rev-vdW-DF2//r2SCAN+rVV10 predicts that the reaction O-H* + SiH3Cl → O-SiH3* + HCl on amorphous SiO2 surface bearing 4.1 OH groups per nm² (1.45 nm² periodic slab model) (remark: r2SCAN+rVV10 missed its lab check on barriers; one patch of a glass that a learned potential made; the adsorbed and transition states count from slightly different forms of the surface; the reference surface relaxed to a lower form; the slab has a lower form) has an activation barrier (from the adsorbed state) of 1.01 eV. r2SCAN+rVV10 gives the reaction GeH3CH3(g) → GeH2CH3* + H* (dissociative adsorption) at the two atoms of one dimer (bare Si and bare Si) on otherwise H-covered Si(001)-2×1 (2.36 nm² cell) (remark: this method missed its lab check on barriers) an activation barrier (from the adsorbed state) of 0.29 eV, a transition-state energy (relative to the separated reactants) of -0.22 eV and a reverse barrier of 2.35 eV. r2SCAN+rVV10 gives the reaction H* + H* → H2(g) (recombinative desorption) at facing atoms of two dimer rows (Si-H and Ge-H) on (2×1) phase of H-covered Si(001) (2.36 nm² simulation cell) (remark: this method missed its lab check on barriers; the path was followed in a higher electronic state) an activation barrier of 2.34 eV and a reverse barrier (from the adsorbed products) of 0.31 eV.